Simulation summary

ferroelectric t-PbTiO$_{3}$(001) (P4mm) between (001)-oriented platinum plates with no voltage across them, 25 cation planes thick, ending in TiO2, fcc Pt strained to fit the film, abrupt single-domain model; LDA on r2SCAN+rVV10 geometries (remark: the same calculation in r2SCAN+rVV10 missed its lab check; a band edge may be pinned at the Fermi level; includes any change in the interface's bonding); change in electron Schottky barrier height on polarization reversal (P away from minus toward the electrode): 0.44 eV
non-crystalline In–Ga–Zn oxide with [In]:[Ga]:[Zn] = 2:1:3, O atom (bonded to 2 In and 1 Ga; 3.91 Å from the defect) at interstitial H (charge -1; as H on metal; nearest metals Zn at 1.7 Å, In at 2.0 Å, Zn at 3.0 Å, In at 3.0 Å and Zn at 3.5 Å); r²SCAN (remark: such values missed their lab check; a learned potential made the glass; usually not the lowest form at this charge); C_Q(¹⁷O): 4.85 MHz; η (EFG): 0.47
reaction AlH* → Al* + H* on Al-terminated γ-TiAl(110); rev-vdW-DF2; Al-H bond length in the transition state (breaking bond): 1.88 Å; ν‡ (magnitude of the imaginary frequency, fixed slab): 594 cm-1; net adsorbate charge at the transition state from Bader analysis: -0.76 e; ZPE correction to the forward barrier: -0.05 eV
gas-phase fragmentation of the TaBr anion to Br⁻ and neutral Ta; ωB97M-V//ωB97X-D3(BJ) (remark: not checked against measurements; an atom's spin-orbit lowering may be too small); fragmentation energy at 0 K: 1.53 eV
P6₃mc phase of GaN with 1.39% of its gallium atoms replaced by beryllium (6.1×10²⁰ cm⁻³), non-SOC calculation, ordered array of neutral impurities, host at its undoped r2SCAN lattice constants; LAK on r2SCAN geometries (remark: the same calculation in HSE06 missed its lab check); hole optical effective mass along c from the rigid bands of the pristine host at equal carrier density: 1.55 m_0; rigid-band in-plane (⊥ c) optical effective mass of the undoped host at the same hole density: 1.46 m_0
nickel monoaluminide [Pm-3m, No. 221], freestanding 3.04-nm-thick (110)-oriented thin film, 15 atomic layers thick, top surface covered by an ordered hydrogen overlayer at 8.6 atoms nm⁻², T = 300 K, current ∥ [001]; PBEsol on rescaled r2SCAN geometries (remark: not checked against measurements); ballistic conductance divided by width (G$_{b}$/W): 32.8 G₀/nm; ballistic conductance per unit cross-sectional area: 0.837 ×10¹⁵ S/m²; area-normalized ballistic conductance relative to bulk: 0.842; relative conductivity σ/σ$_{bulk}$ (constant-τ approximation, same τ for both): 0.703; ballistic conductance ratio G/G$_{clean}$ (same crystallographic direction): 0.875
zinc-blende GeSi [F-43m, No. 216], Ni-on-Si substitution ($\mathrm{Ni_{Si}}$); DD-RSH-CAM (remark: a further charge may be stable; this method missed its lab check); most positive stable charge: 0.00 e
iridium [Fm-3m, No. 225], sulfur replacing iridium at the pure edge (1/2)⟨110⟩ dislocation, Burgers vector b = 1/2⟨110⟩, ξ = ⟨112⟩, glide on (111), linear defect density of 1 per 9.4 Å; GGA-PBEsol (remark: the same calculation in r2SCAN missed its lab check in other metals); E$_{b}$ to the dislocation, positive if attractive: 2.98 eV
IrCl2(H2O)4⁺ (aq), singlet octahedral complex; B3LYP-D4/C-PCM with no outer waters; highest harmonic vibrational frequency: 3750 cm-1
clean Ru(0001), (2,4-dimethylpentadienyl)(ethylcyclopentadienyl)ruthenium adsorbed on a full inhibitor layer of acetylacetone (enol) (bound by Hacac → C5H7O2* + ½ H2; 2.5 per nm²), less one molecule per cell,, 1.57 nm² of surface per supercell; rev-vdW-DF2//r2SCAN+rVV10 (remark: not checked against measurements); energy change on adsorption of the intact molecule (negative if bound): -0.88 eV
a free-standing (101) film of 8 cation layers cut from polar orthorhombic (Pca21) ZrO2, polar axis c, with 1 H2O taken up on each face and 1 × (H⁺ taken off on the positive face and H⁺ added on the negative face) per 37 Å² cell; one-shot HSE06 on r2SCAN+rVV10 orbitals and geometries (remark: not checked against measurements); surface formation energy (mean of both faces, relative to the crystal and free H2O at 0 K): 0.8 J/m^2; relative energy ΔE taking the bulk m-phase (P21/c) and isolated H$_{2}$O at 0 K as zero: 302.6 meV per cation; parent bulk phase energy with the monoclinic (P21/c) bulk set to zero: 62.4 meV per cation; H$_{2}$O adsorption energy per cell relative to the bare film (negative = favorable): -4.396 eV
alpha-As2Te3 [C2/m], Ru on As's site, on the 4i site with 6 Te neighbours at a mean 2.87 Å, in the growth that favours it most, with chemical potentials relative to the elements of -1.46 eV for Ru and -0.02 eV for As; r2SCAN+rVV10 with HSE06 band edges (remark: the defect may not keep this charge in a larger cell; not checked against measurements); formation energy at the VBM for charge state +2: 1.48 eV; formation energy at the VBM for charge state +1: 1.19 eV
gaseous CoCp(CO)⁺, quartet, cation of: carbonyl(cyclopentadienyl)cobalt; ωB97X-D3(BJ) (remark: a ground state's spin is unsure); Hirshfeld partial charge on cobalt: 0.45 e; Hirshfeld fragment charge of Cp: 0.29 e; Hirshfeld charge of the carbonyl ligand: 0.26 e; unpaired spin population on cobalt from Hirshfeld analysis: 2.50; integrated spin density on the cyclopentadienyl moiety (Hirshfeld partitioning): 0.45; Hirshfeld spin population of the CO ligand: 0.05
S substitution for Si at the (011) TB in MnP-type NiSi, 1 solute atom per 0.66 nm²; r²SCAN (remark: not checked against measurements); Δ(2γ_int) per solute atom in the Rice-Wang model, solute at its most stable site on either fracture surface (negative = embrittling): -1.78 eV; segregation-induced change in ideal work of fracture per unit area, solute at its most stable site on either fracture surface: -0.43 J/m^2; surface binding energy of the solute with respect to a substitutional site in bulk NiSi, most stable site on either fracture surface, negative for binding: -2.01 eV
gas-phase dissociative ionization e⁻ + Si(nBu)Cl2 → SiCl2 + nBu⁺ (rearranged) + 2 e⁻; CCSD(T)//ωB97X-D3(BJ) (remark: not checked against measurements); minimum energy thermochemically required for the reaction at 0 K: 9.05 eV
Nb(110) with 7.3 F/nm² on the terrace, etch step *NbF3 + *F → NbF4(g) (the Nb is an adatom, and takes F from the terrace), periodic surface cell, 1.23 nm² in area; r2SCAN+rVV10 (remark: not checked against measurements); reaction energy excluding product desorption: -0.05 eV; ΔE$_{rxn}$ with the product adsorbed in its lowest-energy form found: -0.31 eV
non-crystalline HfO$_{2}$ with 6.7 surface OH groups per square nanometer, HfCl4 adsorbed on a full inhibitor layer of trimethoxy(propyl)silane (bound by Si(nPr)(OMe)3 + H* → SiC5H13O2* + CH4O; 2.5 per nm²), in-plane cell area 1.19 nm², pressure of the gas 10 Pa; transition-state theory on optB88-vdW//r2SCAN+rVV10 (remark: not checked against measurements; it binds more strongly between the inhibitors; one patch of a glass that a learned potential made; rates may be too high at low temperature; with estimated vibrations); log10 θ$_{mol}$,eq (fractional, non-reactive) at 250 °C: -3.1
clean W(110), reaction Mo(CO)6 → Mo(CO)5* + CO* at a full inhibitor layer of pyrrole (bound by pyrrole → C4H4N* + ½ H2; 4.7 per nm²), less one molecule per cell,, 1.48 nm² of surface per supercell; rev-vdW-DF2//r2SCAN+rVV10 (remark: not checked against measurements); reaction energy before product desorption, relative to the separated reactants: -1.44 eV
gas-phase ion-pair formation e⁻ + SiH3(CH2Ph) → SiH2(CH2Ph)⁺ (rearranged) + H⁻ + e⁻; r2SCAN-D4//ωB97X-D3(BJ) (remark: not checked against measurements); minimum energy thermochemically required for the reaction at 0 K: 9.48 eV
electron-impact polar dissociation of FeCl gas to Cl⁻ + Fe⁺; PBE0-D3(BJ)//ωB97X-D3(BJ) (remark: not checked against measurements; a ground state's spin is unsure); minimum energy thermochemically required for the reaction at 0 K: 7.83 eV
Al/Ta co-substituted ZrO$_{2}$ (monoclinic, P21/c) with cation fractions of 6.25% and 6.25%, respectively, coherent with the (001) plane of the polar phase at +2% biaxial strain, in its own most stable orientation, one SQS supercell (Zr$_{28}$Al$_{2}$Ta$_{2}$O$_{64}$); r2SCAN+rVV10; effective coordination number (ECN) of O: 3.3; average length of bonds to O: 2.115 Å
gaseous Mo(SiMe3)F5, name: pentafluoro(trimethylsilyl)molybdenum; binary-encounter-Bethe (BEB) theory on Hartree-Fock orbitals with an ωB97M-V threshold (remark: not checked against measurements; Hartree-Fock's electronic state may differ from DFT's); total ionization cross section at an incident electron energy of 10 eV: 0.0270 Å²; total ionization cross section at an incident electron energy of 12 eV: 0.223 Å²; total ionization cross section at an incident electron energy of 15 eV: 0.780 Å²; total ionization cross section at an incident electron energy of 20 eV: 3.48 Å²; total ionization cross section at an incident electron energy of 30 eV: 9.61 Å²; total ionization cross section at an incident electron energy of 50 eV: 15.7 Å²
S substituting for Al at the coincidence interface of Al-terminated θ-CuAl2(001) with TiN(001), area per solute 0.72 nm², supercell with 1:4 surface cells, rotation angle 0°, in-plane strains in TiN of 0.3% and 0.3%; r²SCAN (remark: not checked against measurements; an idealized interface, with no sites tried inside the TiN); free-surface segregation energy (substitutional, bulk CuAl$_{2}$ reference, solute on the CuAl$_{2}$ fracture face, negative = binding): -2.03 eV
anatase TiO2 [I41/amd], Cu on Ti's site, charge 0, spin 3/2, about C2v symmetry, nucleus: O with 2 Ti at 1.90 to 1.94 Å and 1 Cu at 1.99 Å, 1.99 Å from the atom with the most spin, mean of 2 alike; HSE (remark: a lower, rearranged state exists); net p-electron spin within the atom's projector augmented-wave sphere: 0.108 electrons
gaseous Sn(nPr)Cl3; PBE0-D3(BJ); dipole moment μ: 4.06 D; HOMO level: -8.64 eV; calculated HOMO-LUMO energy gap: 6.70 eV; ZPE: 255.9 kJ/mol; S° at T = 298 K: 448 J/(mol K); harmonic frequency of the mode with the highest IR intensity: 379 cm-1
gas-phase ion-pair formation e⁻ + Ta(NtBu)(OH) → Ta(OH)⁻ + NtBu⁺ (rearranged) + e⁻; ωB97M-V//ωB97X-D3(BJ) (remark: not checked against measurements; spin-contaminated); minimum energy thermochemically required for the reaction at 0 K: 11.52 eV
reaction MoHCp2* → MoCp2* + H* on Mo/Si-terminated tetragonal MoSi2(110); optB88-vdW//rev-vdW-DF2 (remark: the same calculation in rev-vdW-DF2 missed its lab check); reaction barrier measured from the adsorbed reactant: 0.55 eV
electron-induced dipolar dissociation of gaseous WF$_{4}$Cl$_{2}$ into Cl⁻ and WF$_{4}$Cl⁺; r2SCAN-D4//ωB97X-D3(BJ) (remark: not checked against measurements); minimum energy thermochemically required for the reaction at 0 K: 8.28 eV
gaseous OsH3, name: osmium trihydride; ωB97M-V//ωB97X-D3(BJ); change in cation energy upon geometry optimization from the neutral structure: -0.28 eV
gaseous CHBrI2, name: bromodiiodomethane; PBE0-D3(BJ)//ωB97X-D3(BJ) (remark: not checked against measurements); IP_ad (cation rearranges during geometry optimization): 8.97 eV; vertical electron affinity: 0.85 eV; adiabatic electron affinity: 1.56 eV; vertical detachment energy of the anion: 2.56 eV
Si(111) with one H bonded to every outermost Si atom, etch step (*Si)GeHF2 + H2O(g) → *SiH + GeHF2(OH)(g) (H2O breaking the last Ge-Si back bond), periodic surface cell, 1.15 nm² in area; HSE06-D3(BJ)//r2SCAN+rVV10 (remark: r2SCAN+rVV10 missed its lab check on barriers); energy barrier from the adsorbed state: 1.97 eV; E$_{TS}$ − E$_{separated}$ reactants: 1.74 eV; activation energy of the reverse reaction, measured from the adsorbed products: 1.68 eV; overall activation energy with desorption included, taken as the largest climb from any state to a later one: 1.97 eV
GaMe3 adsorbed on hydroxylated bixbyite Y2O3(111), with 3.1 bridging OH per nm², coverage 0.52 per nm², intact; r2SCAN+rVV10; q$_{ads}$ (Bader, net): -0.15 e; adsorption-induced change in vacuum level, ΔE$_{vac}$: 0.39 eV